Simulation summary

According to DFT-PBEsol, the Nb_{Ta} defect in Ta₃Al (Pm3̄n, #223) (site fraction 1/24) has a N(E) within ~0.4 eV of EF of 1.176 states/eV per atom.
According to BEEF-vdW, KNa2VSe4 (I-42m) (remark: doubtful: it includes the strain energy of another functional's geometry) has a formation energy of -1.0 eV per atom.
At the DFT-PBEsol level, the neutral Ti_{Zr} defect (site 1 of 2) in Zr₄TiC₅ (R3̄m, #166) (30-atom supercell, elemental reference states) shows a defect formation enthalpy ΔHf of 0.4 eV.
At the r2SCAN+D3(BJ) level, Sc₃Zn₂Ga (P3̄m1, #164) shows a N(E) within ~0.4 eV of EF of 0.628 states/eV per atom.
At the SOGGA level, Zr substituting for Hf in Hf2MnCo3 (P63/mmc) (1 in 12) (remark: not the ground state) shows a N(E) within ~0.4 eV of EF of 1.187 states/eV per atom, a spin polarization near the Fermi level of -12.89 %, a total spin moment per cell of 20.11 μ_B and a maximum site-projected spin moment of 2.099 μ_B.
According to HSEsol, the (110) surface of Fe3PtNi2 (P4/mmm) (3.6 Å film) has a N(E) within ~0.2 eV of EF of 0.286 states/eV per atom and a maximum site-projected spin moment of 3.487 μ_B.
At the DFT (LDA) level, the Cd_{Ag} defect in Mg₁₃Ag₂ (P1̄, #2) (site fraction 1/6) shows a N(E) within ~0.4 eV of EF of 0.362 states/eV per atom.
At the DFT (LDA) level, the (100) surface of Zn5SeTe4 (I-4m2) (6.4 Å film) shows an E_vac − E_CBM of 3.7 eV.
According to DFT-r2SCAN, the (100) surface plane of Ta₃Mo (C2/m, #12) (thickness t = 4.6 Å) (remark: doubtful) has a N(E) within ~0.2 eV of EF of 1.329 states/eV per atom.
According to DFT-r2SCAN, Cs4Se2Te3S (P1) has a ΔE_mix vs. Cmc21 Cs₂SeS₂ and Cmc21 Cs₂SeTe₂ of 12.11 meV atom⁻¹.
According to vdW-DF3-opt2, Ti₁₀Ga₆N (P3̄1m, #162) has a formation energy of -0.7 eV per atom.
At the DFT-r2SCAN level, a neutral Ga-on-Al antisite (4-fold site) in Sr2Au4GaAl3 (P-4m2) (30-atom cell) shows a N(E) within ~0.4 eV of EF of 0.423 states/eV per atom.
At the MACE-MPA-0 (machine-learned potential) level, the K_{Y} defect (8-fold site) in Y₅Ge₃ (P6₃/mcm, #193) (site fraction 1/20) shows a substitution energy E_sub of 2.2 eV.
At the DFT-HSE06 level, Ni₃Si₄ (R3̄m, #166) (remark: doubtful: it includes the strain energy of another functional's geometry) shows a formation energy of -0.4 eV per atom.
At the r2SCAN+SOC level, Sc4Sb3Te (Cmmm) shows a N(E) within ~0.4 eV of EF of 0.345 states/eV per atom.
At the r2SCAN+D3(BJ) level, the Ge_{Se} defect (site 1 of 4) in 6R-TaSe₂ (site fraction 1/16) shows a unit-cell edge length a of 3.465 Å, a c-axis lattice parameter of 37.57 Å, a ⟨d⟩ from the doped site to its 3 NNs of 2.586 Å and a relative change in mean atomic volume of -0.830 %.
At the DFT-PBEsol level, Re substituting for Bi in skippenite (Bi2Se2Te) (R-3m) (1 in 14) shows a total spin moment per cell of 2 μ_B and a maximum site-projected spin moment of 1.481 μ_B.
At the DFT-r2SCAN level, the (101̄0) surface plane of Cr₂Al (P3̄m1, #164) (thickness t = 10.5 Å) (remark: doubtful) shows a N(E) within ~0.2 eV of EF of 0.618 states/eV per atom, a spin polarization near the Fermi level of -8.05 % and a maximum site-projected spin moment of 3.215 μ_B.
According to DFT-HSE06, the (100) surface plane of Cu₅Al₂Si (I4/mmm, #139) (thickness t = 5.6 Å) (remark: doubtful: it includes the strain energy of another functional's geometry) has a γ_surf of 1.2 J m⁻².
According to DFT-PBEsol, the (001) surface plane of K₂SCl₆ (C2/m, #12) (thickness t = 11.1 Å) has a computed lowest direct bandgap of 2.253 eV.
According to DFT-r2SCAN, Ca₂AuO₂Cl (R3̄m, #166) has an incompressibility of 66 GPa.
At the DFT-PBEsol level, the Pd_{Ag} defect (site 1 of 4) in Ag₄Cu₃Al (R3m, #160) (site fraction 1/16) shows a N(E) within ~0.4 eV of EF of 0.282 states/eV per atom.
At the DFT-HSE06 level, TaMoS2Te2 (Pm) shows a N(E) within ~0.4 eV of EF of 0.399 states/eV per atom.
According to DFT-HSE06, the neutral Cu_{Si} defect (3-fold site) in Ca₂LaCu₄Si₄ (Immm, #71) (33 atoms per supercell) has a N(E) within ~0.4 eV of EF of 0.336 states/eV per atom.
At the PET-OMat-S (machine-learned potential) level, UPdSn (P6₃/mmc, #194) shows an average volume per atom of 21 A^3/atom.
At the DFT-PBEsol level, CsAg₃Te₂ (C2/m, #12) shows an average volume per atom of 37 A^3/atom.
According to HISS, the (010) surface plane of KLiO (Cmce, #64) (thickness t = 9.5 Å) (remark: doubtful: it includes the strain energy of another functional's geometry) has a γ_surf of 0.9 J m⁻².
At the GAM level, the P_{As} defect (site 1 of 6) in In₅Ga₃As₈ (Pmm2, #25) (site fraction 1/16) (remark: doubtful: it includes the strain energy of another functional's geometry) shows a substitution energy E_sub of -0.1 eV.
At the DFT-HSE06 level, Pu₂AsP (P4/mmm, #123) shows a net spin moment of 2.5 μB/atom.
At the SOGGA level, the neutral V_{Fe} defect in Sr₃Ag₂Fe₂O₅S₂ (I4/mmm, #139) (28-atom supercell, elemental reference states) (remark: not the ground state; doubtful: it includes the strain energy of another functional's geometry) shows a defect formation enthalpy ΔHf of 2.2 eV.
At the r2SCAN+rVV10 level, the neutral V_{Fe} defect (14-fold site) in Fe₁₂B₅Si (Immm, #71) (36 atoms per supercell) (remark: doubtful: the cells may differ in a second way, such as a distortion that only some of them made, so their differences needn't come from the stated change) shows a N(E) within ~0.4 eV of EF of 0.539 states/eV per atom, a spin polarization near the Fermi level of -36.05 %, a total spin moment per cell of 52.58 μ_B and a maximum site-projected spin moment of 2.818 μ_B.
According to DFT-r2SCAN, the Si_{As} defect (site 2 of 4) in Mn₄As₆S₃ (R3m, #160) (site fraction 1/12) has a N(E) within ~0.4 eV of EF of 0.454 states/eV per atom.